Simulation summary

| crystal | symmetry | system | functional | remark | result |
|---|---|---|---|---|---|
| TaMo8 | I4/mmm | Pb substituting for Mo (next to 6 Mo and 2 Ta), 1 in 24 | r2SCAN+SOC | - | density of states within about 0.4 eV of the Fermi level 0.566 states/eV per atom |
| Ta2VSi2 | P4/mbm | Cr substituting for V, 1 in 6 | BEEF-vdW | doubtful | density of states within about 0.4 eV of the Fermi level 0.626 states/eV per atom; spin polarisation near the Fermi level 2.62 %; net spin moment of the cell 2.345 μB; largest spin moment on one atom 1.831 μB |
| trigonal ScTiIr | P31m | neutral Sc vacancy (V_Sc), 27-site supercell | rev-vdW-DF2 | - | density of states within about 0.4 eV of the Fermi level 1.077 states/eV per atom |
| orthorhombic Ni2AgZnF8 | Cmmm | neutral F vacancy (V_F) (next to 1 Ag, 1 F and 2 Ni), 24-site supercell | r²SCAN | not the ground state | density of states within about 0.4 eV of the Fermi level 0.202 states/eV per atom; spin polarisation near the Fermi level -10.11 %; net spin moment of the cell 7.613 μB; largest spin moment on one atom 1.752 μB |